Compound	System	Method	Remark	Ea (relative to the adsorbed state) [eV]	ETS relative to separated reactants [eV]	Reverse barrier from the adsorbed products [eV]	Overall energy barrier including desorption (largest rise from any state to a later one) [eV]
alpha-cristobalite SiO2 (101) surface, single silanol coverage 4.9 /nm²	reaction Hf-O-H* + SiMe3(NMe2) → Hf-O-SiMe3* + HNMe2 (next cycle's ligand exchange; following O-H* + HfCl4 → O-HfCl3* + HCl and then O-HfCl3* + H2O → O-HfCl2(OH)* + HCl and then O-HfCl2(OH)* + H2O → O-HfCl(OH)2* + HCl and then O-HfCl(OH)2* + H2O → O-Hf(OH)3* + HCl; the grafted Hf is bonded to one O and one OH of the surface), slab model with a 1.63 nm² lateral cell	ωB97M-V//r2SCAN+rVV10	r2SCAN+rVV10 missed its lab check on barriers; the barrier may be largely the molecule's release from another site	0.81	-0.24	1.13	0.81